According to r2SCAN, Sc2CrCo3 [P63/mmc] has a net spin moment of 0.57 μB per atom.